First-principles data

Task: estimate the G0W0@r2SCAN, with spin-orbit coupling where it matters, at 300 K result for kyanite-type Al$_{2}$GeO$_{5}$ (start: r²SCAN, carriers: holes).
Answer: DOS mass of holes m$_{dh}$ from G0W0 quasiparticle bands 4.35 m_e

Q: What does G0W0@r2SCAN, with spin-orbit coupling where it matters, at 300 K give for RhSCl [No. 186] (start: r²SCAN, carriers: holes)?
A: The DOS mass of holes m$_{dh}$ from G0W0 quasiparticle bands is 3.97 m_e.

Task: estimate the G0W0@r2SCAN, with spin-orbit coupling where it matters, at 300 K result for Zr$_{3}$GeO$_{8}$ [No. 121].
Answer: DOS mass of holes m$_{dh}$ from G0W0 quasiparticle bands 3.63 m_e

Q: What does G0W0@r2SCAN, with spin-orbit coupling where it matters, at 300 K give for Cd$_{2}$GeSiAs$_{4}$ [No. 82]?
A: The DOS mass of holes m$_{dh}$ from G0W0 quasiparticle bands is 0.28 m_e.

Q: What does G0W0@r2SCAN, with spin-orbit coupling where it matters, at 300 K give for BiZn2AlTe2 [P3m1] (start: r²SCAN, carriers: holes)?
A: The DOS mass of holes m$_{dh}$ from G0W0 quasiparticle bands is 0.33 m_e.

Task: estimate the G0W0@r2SCAN, with spin-orbit coupling where it matters, at 300 K result for ScInTe$_{3}$ [No. 36].
Answer: DOS mass of holes m$_{dh}$ from G0W0 quasiparticle bands 0.41 m_e

Task: estimate the G0W0@r2SCAN, with spin-orbit coupling where it matters, at 300 K result for BaSr$_{2}$O$_{2}$(O$_{2}$) [No. 139].
Answer: DOS mass of holes m$_{dh}$ from G0W0 quasiparticle bands 2.96 m_e

Q: What does G0W0@r2SCAN, with spin-orbit coupling where it matters, at 300 K give for Ge$_{2}$O$_{3}$ [No. 167]?
A: The DOS mass of holes m$_{dh}$ from G0W0 quasiparticle bands is 0.55 m_e.

Task: estimate the G0W0@r2SCAN, with spin-orbit coupling where it matters, at 300 K result for MgGa$_{2}$N$_{2}$ [No. 166] (start: r²SCAN, carriers: holes).
Answer: DOS mass of holes m$_{dh}$ from G0W0 quasiparticle bands 1.96 m_e

Task: estimate the G0W0@HSE06, with spin-orbit coupling where it matters, at 300 K result for RhIrSe$_{3}$ [No. 148] (start: HSE06, carriers: holes).
Answer: DOS mass of holes m$_{dh}$ from G0W0 quasiparticle bands 0.47 m_e

Task: estimate the G0W0@r2SCAN, with spin-orbit coupling where it matters, at 300 K result for TiSi39C40 [Pm] (start: r²SCAN, carriers: holes).
Answer: DOS mass of holes m$_{dh}$ from G0W0 quasiparticle bands 1.82 m_e

Q: What does G0W0@r2SCAN, with spin-orbit coupling where it matters, at 300 K give for Cd$_{2}$Sc$_{3}$SbS$_{8}$ [No. 166] (start: r²SCAN, carriers: holes)?
A: The DOS mass of holes m$_{dh}$ from G0W0 quasiparticle bands is 2.90 m_e.